| formula | space group | case | functional | result |
|---|---|---|---|---|
| Pb₂VO₂F₅ | P-1 | - | r²SCAN | ion-clamped dielectric constant 3.66; ε_ion 21.4; n 1.91; n_max − n_min 0.143; below-gap reflectance 0.098; electronic polarizability αe 16.2 Å³ per formula unit |
| K₃Fe₂Se₄ | Pnma | at T = 300 K | r²SCAN+rVV10 | third-order force as a percentage of the second-order force for classical thermal displacements 25; percent of heat-carrying phonon scattering due to four-phonon processes 10; tunnelling contribution as a percentage of thermal conductivity 24 |
| K₂HgCl₄·H₂O | Pbam | - | r²SCAN | square root of the a-axis mean-square displacement of Cl at 298 K 0.166 angstrom; RMS atomic displacement (Cl, b axis, 298 K) 0.152 angstrom; r.m.s. amplitude of thermal vibration of Cl along the c-axis at T = 298 K 0.179 angstrom |
| Ag3Ge5P6 | I-43m | - | r²SCAN | largest linear electro-optic coefficient 0.59 pm/V; max. electro-optic FOM (n³r) 37.0 pm/V; maximum n³r/ε with ε along the applied field 2.05 pm/V; n 3.966 |